Formula, Space group, Case, Functional, Remark, Result
monoclinic PdCoSi2, P21, "(100) surface plane, thickness t = 9.3 Å", PBE, -, surface energy σ 0.84 J m⁻²
orthorhombic Sn4SiGe5, Imm2, "Sb_Sn (site 2 of 4), Sb doping level: 25%", PBE+D3(BJ), -, N(E) within ~0.4 eV of EF 0.254 states/eV per atom
orthorhombic PdCoAs, Pnma, -, PBE, doubtful, heat of formation -0.27 eV atom⁻¹
β-NaFeO2-type MgSiN2, -, "(100) surface plane, thickness t = 10.6 Å", PBEsol+D3, doubtful: it includes the strain energy of another functional's geometry, surface energy σ 2.46 J m⁻²
orthorhombic NiPdSi2, Pmn21, "(010) surface plane, thickness t = 5.3 Å", LDA, -, mean NN distance 2.310 Å; extent of the slab's atomic coordinates along the surface normal 4.223 Å; min. internuclear distance 2.249 Å
orthorhombic CoRhFe2, Cmcm, "(001) surface plane, thickness t = 8.3 Å", LDA (VWN), doubtful: it includes the strain energy of another functional's geometry, surface energy σ 2.58 J m⁻²
In3Sr, P63/mmc, "(0001) surface, 10.0 Å film", PBE, doubtful: it includes the strain energy of another functional's geometry, surface energy σ 0.52 J m⁻²
face-centered cubic Hf, -, "neutral C_i, 27-atom cell, μi = μi(pure element)", PET-OMat-S (machine-learned potential), -, ΔEf -2.16 eV
tetragonal Ni4Mo, I4/m, "(001) surface plane, thickness t = 7.0 Å", MACE-MPA-0 (machine-learned potential), -, surface energy σ 2.80 J m⁻²
tetragonal FeSe, P4/nmm, "Sb_Se, Sb doping level: 6.25%", rev-vdW-DF2, doubtful, N(E) within ~0.4 eV of EF 0.865 states/eV per atom
fluorite-type NiSi2, -, -, PET-OMat-S (machine-learned potential), -, K0 142 GPa
trigonal SnTiS3Se, P3m1, "neutral V_Se, 24-atom cell, μi = μi(pure element)", LDA, doubtful: it includes the strain energy of another functional's geometry, ΔEf 1.20 eV
pyrite-type PdSe2, -, "Cu_Pd, 1 in every 8 substituted", r2SCAN, -, ΔE_sub 0.41 eV
tetragonal SnRb2Br2Cl4, I4/mmm, -, PW91, doubtful: it includes the strain energy of another functional's geometry, alloy formation enthalpy from the Fm-3m parent compounds Rb2SnBr6 and Rb2SnCl6 3.708 meV/atom
monoclinic Sb2Ga2Se4TeS, Pm, -, PBE, doubtful: it includes the strain energy of another functional's geometry, alloy formation enthalpy from the Pm parent compounds SbGaSe2Te and SbGaSe2S 17.10 meV/atom
B11 CuTi, -, "(100) surface plane, thickness t = 6.2 Å", EAM (force field), -, surface energy σ 1.69 J m⁻²